PBE0-D3(BJ) run on gaseous Ag(dmap), dmap: 1-dimethylamino-2-propoxo finished: interatomic distance between the central silver atom and the oxygen atom of the ligand = 2.098 Å, interatomic distance between the central silver atom and the nitrogen atom of the ligand = 2.427 Å, IAO atomic charge at the Ag centre = 0.63 e, Bader charge of the central Ag atom = 0.56 e
PBE0-D3(BJ) run on gaseous Ag(hfac)(C2Me2), C2Me2: 2-butyne, hfac: hexafluoroacetylacetonato finished: interatomic distance between the central silver atom and the oxygen atom of the ligand = 2.202 Å, interatomic distance between the central silver atom and the carbon atom of the ligand = 2.205 Å, IAO atomic charge at the Ag centre = 0.80 e, Bader charge of the central Ag atom = 0.65 e
PBE0-D3(BJ) run on gaseous [Ag(OEt)]2 finished: interatomic distance between the central silver atom and the oxygen atom of the ligand = 2.221 Å, IAO atomic charge at the Ag centre = 0.67 e, Bader charge of the central Ag atom = 0.61 e, distance between the two central atoms = 2.822 Å
PBE0-D3(BJ) run on gaseous [Ag(OH)]2 finished: interatomic distance between the central silver atom and the oxygen atom of the ligand = 2.217 Å, IAO atomic charge at the Ag centre = 0.68 e, Bader charge of the central Ag atom = 0.62 e, distance between the two central atoms = 2.846 Å